Calculated properties

crystal, symmetry, case, theory, remark, formation energy for E_F in the middle of the band gap [eV]
GeIrSe, P2_1, "germanium vacancy defect (VGe), site 2a at 0.15 0 0.13, in the growth that favours it most", r2SCAN with HSE06 band edges, further charges may be stable, 2.81